Computed values

Crystal; Space group; System; Method; Remark; Lowest q = 0 optical phonon frequency ν_opt (minus sign if imaginary) [cm⁻¹]
scandium titanium nitride (Sc3TiN4); Pm-3m; -; SevenNet-0 (machine-learned potential); -; -109.2
B2 MgAg; -; +3% strain applied along the [110] axis; DFT-r2SCAN; -; 191.2
orthorhombic SiSe2; Ibam; under biaxial strain of -1.5% in the (100) plane; DFT (LDA); doubtful: it relaxed to a cell whose proportions differ from the given one's by over 8%; 61.43
LiHV2O6; R3; -; PET-MAD-S 1.6 (machine-learned potential); -; -1504